Calculated properties

| compound | space group | system | method | remark | result |
|---|---|---|---|---|---|
| orthorhombic ordered AlP₀.₂₅As₀.₇₅ | Pmm2, No. 25 | (001) biaxial strain, ε∥ = +3%, ε⊥ = 0 | GW (G₀W₀@PBE) | - | calculated VBM–CBM gap 1.92 eV |
| HfZrBr8 | P2 | - | PBE+D3(BJ) | - | atomic volume 32.3 Å³ per atom |
| cubic Li₂MgPb | Fm3̄m, No. 225 | - | revPBE | without LO-TO splitting | top zone-centre optical mode 294 cm⁻¹ |
| InAg7O4 | C2/m | +0.75% biaxial strain in the (001) plane | PET-OMAD-S (machine-learned potential) | - | atomic volume 17.4 Å³ per atom |